r²SCAN predicts that a vacancy of Si next to interstitial H in alpha-quartz SiO2 in P3221 (charge -1, atom: Si with 4 O at 1.56 to 1.66 Å, 2.8 Å from the defect) has a ground-state Bader charge of Si of 3.20 e and a change in Si Bader charge relative to the perfect crystal of -0.03 e. r2SCAN on r2SCAN+rVV10 geometries gives a surface Si atom (bonded to 3 Si, and to B of the adsorbate; 0.2 Å below the adsorbate-free surface's top heavy atom) beside intact adsorbed BCl3 on clean Si(100)-p(2×2) with buckled dimers (adsorption density 0.85 nm⁻²) (remark: at best metastable, as a reacted form is lower) a Bader charge on Si in the ground state of 0.67 e and a Bader charge on Si in the core-hole state, including the charge of the hole of -1.16 e.